Calculations on FeMn (P4/mmm, No. 123) with PBEsol (remark: doubtful) yield a lattice constant a of 2.433 Å, a lattice constant c of 3.447 Å, a density of 9.019 g/cm³, a mean distance to the nearest neighbour of 2.433 Å and a shortest distance between two atoms of 2.433 Å.

With PBE, we obtain for ZrHfO4 (1 0 0) (P21, No. 4) (5.0 Å film) an electron affinity of 3.94 eV.

Calculations on a sheet of ZrHfS6 with PBEsol yield a calculated band gap of 0.96 eV.

With PBEsol, we obtain for an iodine-on-tellurium substitution in a sheet of HfSiTe (under +0.5% of biaxial strain in its plane, 1 in 8) (remark: doubtful) a work function of 4.63 eV.